1. trigonal Co2GaGe2 [P-3m1, no. 164]: r2SCAN volume 13.4 Å³ per atom
2. tetragonal CaTh(AsO4)2 [I-4m2, no. 119]: r2SCAN volume 14.0 Å³ per atom
3. LiIn2Al2Sb3Te2 [I-4m2]: r2SCAN+rVV10 volume 31.4 Å³ per atom
4. monoclinic BaYGaTaN3 [P2_1/m, no. 11]: PBEsol volume 17.4 Å³ per atom
5. rhombohedral Pd6Au3In [R-3m, no. 166]: r2SCAN volume 16.1 Å³ per atom
6. wolframite-type NiMoO4 [P2/c, no. 13]: r2SCAN volume 10.5 Å³ per atom
7. monoclinic ordered Ba0.25Sr2.75Fe2O6 [C2/m, no. 12]: r2SCAN volume 13.9 Å³ per atom
8. triclinic CsTh2I5 [P1, no. 1]: r2SCAN+rVV10 volume 40.7 Å³ per atom